Crystal	System	Functional	Remark	Result
α-cristobalite SiO2(101) with 4.9 single silanols per nm²	etch step (*O)3Ti(OH) + HF(g) + H2O(g) → (*O)3TiF + H2O(g) + H2O(g) (HF replacing OH, with H2O as the proton's relay; Ti in place of the reacting Si atom), 1.63 nm² cell	HSE06-D3(BJ)//r2SCAN+rVV10	r2SCAN+rVV10 missed its lab check on barriers; a barrierless path may exist; a higher saddle may lie on the way; the saddle covers only a later part of the step; the saddle covers only part of the step	reverse barrier (from the adsorbed products) 0.19 eV
unsaturated Si bond (backing atoms Ge, Ge, Si) in the vicinity of the boundary between HfO2/SiO2 and Si0.75Ge0.25(001) constrained to the Si in-plane lattice parameter	0.6 Å into the Si0.75Ge0.25 from interface 4, the lower (001) face of Si0.75Ge0.25 against SiO2, total charge +1, reaction: Si-H + H in a bond of the channel → bare Si + H2	HISS	one path at one site in one model; an end point may not be fully relaxed; the path dips below its end; the same calculation in HSE06 missed its lab check	reverse barrier 0.23 eV; reaction energy (final less initial state) 0.65 eV
fivefold site of ScF3(100)	ligand transfer F* + BCl3 → Cl* + BFCl2, which hands Cl to a top Sc atom (originally bonded to 5 F), lateral cell area of 1.62 nm²	rev-vdW-DF2//r2SCAN+rVV10	r2SCAN+rVV10 missed its lab check on barriers; a higher saddle may lie on the way; a lower path may exist; the saddle covers only part of the step	reverse barrier (from the adsorbed products) 0.71 eV
a C dangling bond (backed by three C, a C on a Si site of the top layer) near the interface of SiO2 on the polar faces of 4H-SiC (model 4)	0.9 Å into the 4H-SiC from interface 1, the Si face, (0001), of 4H-SiC against SiO2, total charge +1, reaction: C-H + H in a bond of the channel → bare C + H2	HSE06 hybrid DFT	one path at one site in one model; the bonds that change differ from those named; this method missed its lab check	reverse barrier 0.84 eV
bare a-HfO2	etch step *HfBr3 + HBr(g) → *HfBr3-Br + H (on 1 O) (HBr splitting its H-Br bond; once the site has reacted with 3 HBr), lateral cell area of 1.19 nm²	RPBE//r2SCAN+rVV10	not checked against measurements; a higher saddle may lie on the way; a lower path may exist; a surface atom is also pulled from its site; one patch of a glass that a learned potential made; other bonds change too; the product isn't quite the equation's; the saddle covers only a later part of the step; the saddle covers only part of the step; the saddle may be that of another motion	reverse barrier 0.24 eV
an N dangling bond (backed by two Si and one Ga) near the interface of Si3N4 on the polar faces of Al0.25Ga0.75N	1.5 Å into the amorphous Si3N4 from interface 1, the metal face, (0001), of Al0.25Ga0.75N against Si3N4, total charge 0, reaction: N• + H2 → N-H + H	r2SCAN+rVV10	one path at one site in one model; the released atom ends up bonded, not free; more than one step, with one saddle converged; not checked against measurements	reverse barrier 2.32 eV
an O vacancy near the interface of amorphous HfO2 on amorphous Al2O3	5.5 Å into the amorphous HfO2 from interface 1, total charge +2, reaction: H in the O vacancy + H on a nearby anion → the vacancy + H2	HSE06 hybrid DFT	one path at one site in one model; not checked against measurements	reverse barrier 0.25 eV
SiO2/Si(001) interface	Si dangling bond (backed by three Si, a model of the Pb1 centre) near the interface, 0.6 Å into the Si from interface 2, total charge 0, reaction: Si-H + HF → Si-F + H2	r2SCAN meta-GGA	one path at one site in one model; the products have a lower arrangement; not checked against measurements	reverse barrier 1.95 eV; reaction energy (final less initial state) -0.43 eV
dangling bond on an N atom bonded to two Si, near the Si4O5N2–Si(001) interface	3.7 Å into the amorphous Si4O5N2 from interface 2, total charge 0, reaction: N• + H2 → N-H + H	r2SCAN+rVV10	one path at one site in one model; not checked against measurements	reverse barrier 0.67 eV
H/Si0.5Ge0.5(100)-(2×1) at a coverage of one H on each dimer atom	etch step (*Si)SiH3 + *Ge-H → *Si + *Ge + SiH4(g) (SiH4 leaving, with a neighbour's H; once the site has reacted with 2 H2), Si site with initial bond lengths Si–H 1.48, 1.48, 1.49 Å and Si–Si 2.35 Å, 2.35 Å bond cleaved, 1.22 nm² cell	RPBE//r2SCAN+rVV10	r2SCAN+rVV10 missed its lab check on barriers; may include the relief of strain in an etched pit; one random arrangement of the alloy	reverse barrier (from the adsorbed products) 0.73 eV
normal Al-O bond near the interface of a-Al2O3 on a-In3GaZn2O8	2.8 Å into the amorphous Al2O3 from interface 2, total charge 0, reaction: Al-O + H2 → Al-H + H-O	RPBE	one path at one site in one model; the products have a lower arrangement; not checked against measurements	reverse barrier 0.03 eV; reaction energy (final less initial state) 0.70 eV
Si(111), with one H on each top Si atom	etch step (*Si)GeCl3 + H(g) → *Si• + GeHCl3(g) (H• breaking the last Ge-Si back bond, from the Ge side), 1.15 nm² cell	r2SCAN+rVV10	this method missed its lab check on barriers; its electronic state is in doubt; semilocal DFT tends to lower or remove radicals' barriers; the saddle covers only a later part of the step; the saddle covers only part of the step	reverse barrier (from the adsorbed products) 0.65 eV
regular Al-O bond near the interface of Al2O3 on Ge(001)	0.9 Å into the amorphous Al2O3 from interface 1, the upper (001) face of Ge against Al2O3, total charge 0, reaction: Al-O + H2 → Al-H + H-O	r2SCAN meta-GGA	one path at one site in one model; the end is hardly a minimum; not checked against measurements	reverse barrier 0.02 eV; reaction energy (final less initial state) 2.26 eV
near-interface Ga dangling bond with three N back-bonds at SiO2 on both polar faces of Al0.25Ga0.75N	0.6 Å into the Al0.25Ga0.75N from interface 1, the metal face, (0001), of Al0.25Ga0.75N against SiO2, total charge 0, reaction: Ga• + H2O → Ga-OH + H	r2SCAN+rVV10	one path at one site in one model; the released atom ends up bonded, not free; may include a change elsewhere in the stack; the products have a lower arrangement; not checked against measurements	reverse barrier 0.04 eV
V_O defect in the interface region of a-HfO2 on a-InGa3Zn2O8	0.7 Å into the amorphous InGa3Zn2O8 from interface 1, total charge +2, reaction: H in the O vacancy + H on a nearby anion → the vacancy + H2	HSE06 hybrid DFT	one path at one site in one model; the H2 is bound to the site; the end is hardly a minimum; not checked against measurements	reverse barrier 0.02 eV
V_O defect in the interface region of a-HfO2 on a-InGaZn4O7	2.9 Å into the amorphous InGaZn4O7 from interface 2, total charge +2, reaction: H in the O vacancy + H on a nearby anion → the vacancy + H2	HSE06 hybrid DFT	one path at one site in one model; not checked against measurements	reverse barrier 0.09 eV
an N vacancy near the interface of Al2O3 on GaN(0001)	4.1 Å into the GaN from interface 1, the Ga face, (0001), of GaN against Al2O3, total charge +2, reaction: H in the N vacancy → the vacancy + H on a nearby anion	HISS	one path at one site in one model; the products have a lower arrangement; not checked against measurements	reverse barrier 1.13 eV; reaction energy (final less initial state) 1.47 eV
a Si dangling bond (backed by three Si) near the interface of HfSiO4 on Si(001)	0.6 Å into the Si from interface 1, the upper (001) face of Si against HfSiO4, total charge 0, reaction: Si• + H2 → Si-H + H	HISS	one path at one site in one model; the released atom ends up bonded, not free; the products have a lower arrangement; the same calculation in HSE06 missed its lab check	reverse barrier 0.11 eV; reaction energy (final less initial state) 0.97 eV
a Si dangling bond (backed by two O and one Si) near the interface of SiO2 on Si0.75Ge0.25(110) strained to Si	1.4 Å into the amorphous SiO2 from interface 1, total charge 0, reaction: Si• + NH3 → Si-NH2 + H	r2SCAN meta-GGA	one path at one site in one model; the released atom ends up bonded, not free; an end point may not be fully relaxed; more than one step, with one saddle converged; the path dips below its end; not checked against measurements	reverse barrier 0.70 eV
V_O near the a-SiO2/a-InGaZnO4 interface, model 2	2.3 Å into the amorphous InGaZnO4 from interface 1, total charge +2, reaction: H in the O vacancy + H on a nearby anion → the vacancy + H2	r2SCAN meta-GGA	one path at one site in one model; an end point may not be fully relaxed; may include a change elsewhere in the stack; the path dips below its end; not checked against measurements	reverse barrier 0.01 eV
a regular O atom near the interface of amorphous HfO2 on amorphous InGaZnO4	1.4 Å into the amorphous InGaZnO4 from interface 1, total charge +1, reaction: O-H → H on another O, sought towards the channel's middle	HISS	one path at one site in one model; the products have a lower arrangement; not checked against measurements	reverse barrier 0.26 eV; reaction energy (final less initial state) 0.25 eV
otherwise clean Si(001)-2×1, with one C atom just under the site	reaction SiH2Cl* → SiHCl* + H* (decomposition of an adsorbed fragment; the group's H moves to a surface Si atom that is three or more bonds from its site, and its Si atom bonds to a surface Si atom that is two bonds from its site) at the two atoms of one dimer (Si-SiH2Cl and Si-Cl), 2.36 nm² cell	rev-vdW-DF2//r2SCAN+rVV10	r2SCAN+rVV10 missed its lab check on barriers; other bonds change too	reverse barrier 1.92 eV
clean Ge(001)-2×1, strained by +1.5% in its plane	reaction BH3(g) → BH2* + H* (dissociative adsorption) at the two atoms of one dimer (bare Ge and bare Ge), 2.64 nm² cell	rev-vdW-DF2//r2SCAN+rVV10	r2SCAN+rVV10 missed its lab check on barriers; other bonds change too	reverse barrier 0.23 eV
a-InGaZnO4 surface, OH coverage 6.9 nm⁻²	etch step *In + *OH + HF(g) + NH3(g) → *In-F + H2O(g) + NH3(g) (HF turning OH into H2O, with NH3 as the proton's relay, with its F going to In), lateral cell area of 1.16 nm²	HSE06-D3(BJ)//r2SCAN+rVV10	not checked against measurements; a barrierless path may exist; a higher saddle may lie on the way; one patch of a glass that a learned potential made; the saddle covers only a later part of the step; the saddle covers only part of the step; the surface is metastable, as it has a lower form	reverse barrier (from the adsorbed products) 0.18 eV
Si DB backed by three C atoms near the 4H-SiC(0001)/Al2O3 interface	0.9 Å into the 4H-SiC from interface 1, the Si face, (0001), of 4H-SiC against Al2O3, total charge +1, reaction: Si-H + H on an anion → bare Si + H2	HSE06 hybrid DFT	one path at one site in one model; the end was held apart, and is no minimum; the H2 is bound to the site; a doubtful saddle; no saddle lies above both ends; this method missed its lab check	reverse barrier 0.00 eV
Ru(0001) with 4.0×10¹⁴ Cl/cm² on its terrace	etch step *RuCl + *Cl → RuCl2(g) (the Ru is an adatom, and takes Cl from the terrace), lateral cell area of 1.01 nm²	r2SCAN+rVV10	not checked against measurements; a higher saddle may lie on the way; the product is barely a minimum	reverse barrier (from the adsorbed products) 0.01 eV
an O vacancy near the interface of amorphous Al2O3 on amorphous InGaZn4O7	1.3 Å into the amorphous Al2O3 from interface 2, total charge +2, reaction: H in the O vacancy + H on a nearby anion → the vacancy + H2	r2SCAN meta-GGA	one path at one site in one model; may include a change elsewhere in the stack; not checked against measurements	reverse barrier 1.08 eV
clean Si(001)-(2×1) with a top layer of Ge	reaction In (second layer) + Ge (top layer) → In (top layer) + Ge (second layer) (direct exchange between the top two layers; the two bonded atoms swap places directly, with no adatom or vacancy to help), 2.36 nm² slab cell	HSE06-D3(BJ)//r2SCAN+rVV10	not checked against measurements; its electronic state is in doubt	reverse barrier 1.52 eV
clean In0.5Ga0.5As(110)	etch step *InCl2 + Cl2(g) → *InCl2-Cl + Cl (on 1 As and 1 In) (Cl2 splitting its Cl-Cl bond; once the site has reacted with 2 Cl2), lateral cell area of 1.46 nm²	RPBE//r2SCAN+rVV10	not checked against measurements; a barrierless path may exist; a lower path may exist; a surface atom is also pulled from its site; the alloy is an ordered stand-in; the reacting atom has left the lattice; the saddle may be that of another motion	reverse barrier 1.72 eV
2Si+1Ga-backed N dangling-bond trap near Si3N4 on polar-face GaN	1.3 Å into the amorphous Si3N4 from interface 1, the Ga face, (0001), of GaN against Si3N4, total charge 0, reaction: N-H + H′2 → N-H′ + HH′	RPBE	one path at one site in one model; an end point may not be fully relaxed; more than one step, with one saddle converged; the path dips below its end; not checked against measurements	reverse barrier 1.23 eV
threefold-coordinated As with a dangling bond (bonded to three Ga) near the HfO2/GaAs(110) interface	1.3 Å into the GaAs from interface 1, the upper (110) face of GaAs against HfO2, total charge 0, reaction: As• + H2 → As-H + H	RPBE	one path at one site in one model; the released atom ends up bonded, not free; an end point may not be fully relaxed; no saddle lies above both ends; not checked against measurements	reverse barrier 0.00 eV
regular arsenic-arsenic bond near the interface of Al2O3 with the arsenic-terminated (001) face of In0.5Ga0.5As	1.2 Å into the In0.5Ga0.5As from interface 2, the lower As-terminated (001) face of In0.5Ga0.5As against Al2O3, total charge 0, reaction: As-As + H2O → As-OH + H-As	HISS	one path at one site in one model; an end point may not be fully relaxed; the end is hardly a minimum; more than one step, with one saddle converged; not checked against measurements	reverse barrier 0.05 eV